Simulation summary

According to HSE06, the (110) surface plane of Hf5Fe4Zn (#123) (6.6 Å slab) has a DOS near EF (about ±0.2 eV) of 0.473 states/eV per atom, a near-EF spin polarization of -4.58 % and a max. atomic spin moment ms of 2.510 Bohr magnetons. At the r2SCAN level, the (010) surface of CoIn2 (Fddd) (9.4 Å film) shows a DOS near EF (about ±0.2 eV) of 0.435 states/eV per atom, a near-EF spin polarization of -22.39 % and a max. atomic spin moment ms of 1.445 Bohr magnetons. At the HSE12 level, the (110) surface of In3Ga2Te5 (I4/mmm) (9.1 Å film) (remark: doubtful) shows a DOS near EF (about ±0.2 eV) of 0.319 states/eV per atom. At the PBEsol level, TaSn2 (#181) shows a DOS near EF (about ±0.2 eV) of 0.501 states/eV per atom. At the HSE06 level, the (110) surface plane of ordered ScIn0.8Ga0.2 (#123) (9.0 Å slab) shows a DOS near EF (about ±0.2 eV) of 0.480 states/eV per atom. According to LDA, the (100) surface plane of TiMo8 (#12) (12.0 Å slab) has a DOS near EF (about ±0.2 eV) of 0.647 states/eV per atom. According to HSE06, Rh6Al2B (#225) has a DOS near EF (about ±0.2 eV) of 0.461 states/eV per atom. At the WC level, the (100) surface plane of Ti2PtSi2 (#127) (12.4 Å slab) shows a DOS near EF (about ±0.2 eV) of 0.762 states/eV per atom. According to BEEF-vdW, a (10-11) thin film of Nb6Ni7 (about 8 Å thick, with titanium in place of the outermost niobium) has a DOS near EF (about ±0.2 eV) of 1.249 states/eV per atom. According to LDA, MnPtCuAl (#216) has a DOS near EF (about ±0.2 eV) of 0.511 states/eV per atom, an average Fermi velocity of 4.878 10⁵ m/s, a near-EF spin polarization of -25.12 % and a max. atomic spin moment ms of 3.233 Bohr magnetons. According to PBEsol, the (110) surface of CaLa3Pt2 (Pmc21) (13.0 Å film) has a DOS near EF (about ±0.2 eV) of 1.015 states/eV per atom. At the PBEsol level, a (101) thin film of LaYAu4 (about 10 Å thick, with copper in place of the outermost gold) shows a DOS near EF (about ±0.2 eV) of 0.653 states/eV per atom. According to r2SCAN, the (010) surface plane of CrGa2Sb2 (#72) (17.5 Å slab) has a DOS near EF (about ±0.2 eV) of 0.234 states/eV per atom, a near-EF spin polarization of -35.97 % and a max. atomic spin moment ms of 2.457 Bohr magnetons. At the GAM level, the (010) surface plane of RhCu5Al6 (#65) (18.9 Å slab) shows a DOS near EF (about ±0.2 eV) of 0.240 states/eV per atom. According to HISS, Mo5Ir4Ni (#123) has a DOS near EF (about ±0.2 eV) of 0.383 states/eV per atom. At the HSE06 level, the (001) surface plane of Zr2Ni7 (#12) (11.9 Å slab) shows a DOS near EF (about ±0.2 eV) of 0.509 states/eV per atom.